First-principles data

formula	space group	case	method	remark	result
amorphous InGaZnO₄ cooled from the melt at 3 K/ps	-	O vacancy (charge +1; the missing O was bonded to 2 In and 1 Ga; nearest metals Ga at 1.7 Å, In at 1.9 Å, In at 2.4 Å, Zn at 3.2 Å and Zn at 3.3 Å)	HSE06 on r2SCAN geometries	not checked against measurements; a learned potential made the glass; this form is never the stable one in HSE06	standard deviation σ of the entire In, Ga and H hyperfine pattern in ESR 126.0 mT; overall ESR hyperfine broadening from In, Ga and H nuclei (standard deviation σ, single dominant nucleus excluded) 45.8 mT; effective fraction of the ~170-atom cell over which the spin is delocalised (participation ratio) 0.047
Al₅W	P6₃22	Al self-interstitial, two Al atoms sharing one Al site (split interstitial), lowest in energy of those found	RPBE + dilute-defect thermodynamics with r2SCAN vibrations	not checked against measurements	lg cd at thermal equilibrium, 400 °C, stoichiometric material, cd per lattice site -29.5; base-10 logarithm of the equilibrium number of defects per lattice site at 400 °C in off-stoichiometric material with 0.2 at.% excess aluminum -28.3; base-10 logarithm of the equilibrium number of defects per lattice site at 400 °C in off-stoichiometric material with 0.2 at.% excess tungsten -30.9